* free pair of neutral neon and rhenium atoms, spin treatment: unrestricted, state: lowest found: scalar-relativistic r²SCAN net number of unpaired spins (0.6 Å apart) 3, net number of unpaired spins (0.7 Å apart) 1, net number of unpaired spins (0.8 Å apart) 1, net number of unpaired spins (0.9 Å apart) 1, net number of unpaired spins (1 Å apart) 1, net number of unpaired spins (1.1 Å apart) 1
* free pair of neutral titanium and selenium atoms, spin treatment: unrestricted, state: lowest found: scalar-relativistic r²SCAN net number of unpaired spins (2 Å apart) 2
* free pair of neutral titanium and vanadium atoms, spin treatment: unrestricted, state: lowest found: scalar-relativistic CCSD(T) (remark: unlike r2SCAN's) net number of unpaired spins (1.3 Å apart) 3, net number of unpaired spins (1.4 Å apart) 3
* free pair of neutral magnesium and indium atoms, spin treatment: unrestricted, state: lowest found: scalar-relativistic r²SCAN net number of unpaired spins (1.1 Å apart) 3, net number of unpaired spins (1.2 Å apart) 3, net number of unpaired spins (1.3 Å apart) 3, net number of unpaired spins (1.4 Å apart) 3, net number of unpaired spins (1.5 Å apart) 3, net number of unpaired spins (1.6 Å apart) 3
* free pair of neutral calcium and tungsten atoms, spin treatment: unrestricted, state: lowest found: scalar-relativistic MP2 (remark: unlike r2SCAN's) net number of unpaired spins (1.4 Å apart) 2, net number of unpaired spins (1.5 Å apart) 2, net number of unpaired spins (1.6 Å apart) 2, net number of unpaired spins (1.8 Å apart) 2, net number of unpaired spins (2.2 Å apart) 6
* free pair of neutral selenium and mercury atoms, spin treatment: unrestricted, state: lowest found: scalar-relativistic LDA (remark: unlike r2SCAN's) net number of unpaired spins (0.35 Å apart) 2, net number of unpaired spins (0.45 Å apart) 0.00, net number of unpaired spins (2.4 Å apart) 0.00
* free pair of neutral magnesium and bromine atoms, spin treatment: unrestricted, state: lowest found: scalar-relativistic r²SCAN net number of unpaired spins (0.2 Å apart) 3, net number of unpaired spins (0.25 Å apart) 3, net number of unpaired spins (0.3 Å apart) 1, net number of unpaired spins (0.35 Å apart) 1, net number of unpaired spins (0.4 Å apart) 1, net number of unpaired spins (0.45 Å apart) 1
* an isolated pair of neutral Ru and Pd atoms, lowest electronic state found, spin-unrestricted: scalar-relativistic MP2 (remark: less sure, as one determinant describes the pair poorly; unlike r2SCAN's) net number of unpaired spins (1.8 Å apart) 2
* an isolated pair of neutral K and Rb atoms, lowest electronic state found, spin-unrestricted: scalar-relativistic r²SCAN net number of unpaired spins (0.6 Å apart) 0.00, net number of unpaired spins (0.7 Å apart) 0.00, net number of unpaired spins (0.8 Å apart) 0.00, net number of unpaired spins (0.9 Å apart) 0.00, net number of unpaired spins (1 Å apart) 4, net number of unpaired spins (1.1 Å apart) 4
* free pair of neutral potassium and technetium atoms, spin treatment: unrestricted, state: lowest found: scalar-relativistic LDA (remark: unlike r2SCAN's) net number of unpaired spins (0.35 Å apart) 2, net number of unpaired spins (1.5 Å apart) 2, net number of unpaired spins (1.6 Å apart) 2, net number of unpaired spins (2 Å apart) 2
* free pair of neutral phosphorus and zirconium atoms, spin treatment: unrestricted, state: lowest found: scalar-relativistic r²SCAN (remark: spin-contaminated, so the true ground state's may differ) net number of unpaired spins (1.6 Å apart) 1
* an isolated pair of neutral Zn and Ga atoms, lowest electronic state found, spin-unrestricted: scalar-relativistic Hartree-Fock (remark: unlike r2SCAN's) net number of unpaired spins (1.5 Å apart) 3, net number of unpaired spins (1.6 Å apart) 3, net number of unpaired spins (1.8 Å apart) 3